Calculated properties

V3C8O6 (P-31m)
functional: r²SCAN, from the optical spectrum
intraband plasma frequency: 2.48 eV

Hf4CN3 (Cmmm)
functional: r²SCAN, from the optical spectrum
intraband plasma frequency: 7.13 eV

GaMg (P4₂/mnm, no. 136)
functional: r²SCAN, from the optical spectrum
intraband plasma frequency: 4.52 eV

alpha-Ti₃O₅
functional: r²SCAN, from the optical spectrum
intraband plasma frequency: 1.17 eV

Sc6N5 (C2/m)
functional: r²SCAN, from the optical spectrum
intraband plasma frequency: 3.03 eV

Hf2Ta2CN3 (R-3m)
functional: r²SCAN, from the optical spectrum
intraband plasma frequency: 6.66 eV

Sc4SbTeBr4 (P2/m)
functional: r²SCAN, from the optical spectrum
intraband plasma frequency: 2.75 eV

Hf₂BaN₃ (P3̄m1, no. 164)
functional: r²SCAN, from the optical spectrum
intraband plasma frequency: 4.39 eV

Ta₂NaCN₂ (P3̄m1, no. 164)
functional: r²SCAN, from the optical spectrum
intraband plasma frequency: 3.85 eV

Sn₇AgPd₆Mg₆Li₇ (R3, no. 146), wavelength: 633, thickness: 10
functional: r²SCAN+rVV10, from the optical spectrum
intraband plasma frequency: 5.43 eV

Ta₂In₃O₆ (P6₃/mcm, no. 193)
functional: r²SCAN+rVV10, from the optical spectrum
intraband plasma frequency: 5.14 eV

Sr₃SbO (Pm3̄m, no. 221)
functional: r²SCAN+rVV10, from the optical spectrum
intraband plasma frequency: 3.57 eV

CsAuBr3 (Pm-3m)
functional: r²SCAN, from the optical spectrum
intraband plasma frequency: 3.72 eV

Al₃Ni₂Ge (Pn3̄m, no. 224)
functional: r²SCAN, from the optical spectrum
intraband plasma frequency: 6.35 eV

NiAs-type ScTe (P63/mmc)
functional: r²SCAN+rVV10, from the optical spectrum
intraband plasma frequency: 3.19 eV

Na₂As (I4/mcm, no. 140)
functional: r²SCAN, from the optical spectrum
intraband plasma frequency: 4.12 eV

Bi₂CdO (Pmna, no. 53), wavelength: 1550, thickness: 10
functional: r²SCAN, from the optical spectrum
intraband plasma frequency: 1.17 eV

Bi₈Ba₇O₂₄ (I4̄, no. 82)
functional: r²SCAN, from the optical spectrum
intraband plasma frequency: 2.50 eV

Sc₆YSe₈ (P6₃mc, no. 186)
functional: r²SCAN, from the optical spectrum
intraband plasma frequency: 1.84 eV

RhCuAl2 (Fm-3m)
functional: r²SCAN, from the optical spectrum
intraband plasma frequency: 7.46 eV

IrRh₂ (R3̄m, no. 166), wavelength: 633, thickness: 10
functional: PBEsol, from the optical spectrum
intraband plasma frequency: 8.09 eV

InBa₂O (Cmcm, no. 63)
functional: r²SCAN+rVV10, from the optical spectrum
intraband plasma frequency: 2.54 eV

Ba₈O₇ (R3̄m, no. 166)
functional: r²SCAN, from the optical spectrum
intraband plasma frequency: 1.76 eV

Ba3Bi4O12 (Im-3m)
functional: r²SCAN+rVV10, from the optical spectrum
intraband plasma frequency: 3.16 eV

Zr₂CaN₃ (C2/m, no. 12)
functional: r²SCAN, from the optical spectrum
intraband plasma frequency: 4.81 eV

ScLaTe₂ (R3̄m, no. 166)
functional: r²SCAN, from the optical spectrum
intraband plasma frequency: 4.47 eV

Th₂SBr₂ (R3̄m, no. 166)
functional: r²SCAN+rVV10, from the optical spectrum
intraband plasma frequency: 3.55 eV

Mg₆GeAsN₂ (Fm3̄m, no. 225)
functional: r²SCAN, from the optical spectrum
intraband plasma frequency: 2.70 eV

Zr₃C₂Cl₂ (P6₃mc, no. 186)
functional: r²SCAN, from the optical spectrum
intraband plasma frequency: 3.53 eV

SrBa₂C₆F₅ (P6₃/mmc, no. 194)
functional: r²SCAN, from the optical spectrum
intraband plasma frequency: 3.35 eV

HfNa₁₂O₆ (R3̄, no. 148)
functional: r²SCAN, from the optical spectrum
intraband plasma frequency: 1.82 eV

In2AlS4 (Fd-3m)
functional: r²SCAN, from the optical spectrum
intraband plasma frequency: 3.69 eV